| Crystal | Case | Theory | Br-La separation at the saddle point (bond formed in the reaction) [Å] | H-F separation at the saddle point (bond formed in the reaction) [Å] | H-Br separation at the saddle point (bond broken in the reaction) [Å] | F-La separation at the saddle point (bond broken in the reaction) [Å] | ω_imag at the TS, lower bound on its absolute value [1/cm] |
|---|---|---|---|---|---|---|---|
| LaF3(0001) | ligand transfer F* + HBr → Br* + HF, which hands Br to a top La atom (originally bonded to 9 F), 1.33 nm² cell | r²SCAN+rVV10 | 3.81 | 1.06 | 1.78 | 2.83 | 33 |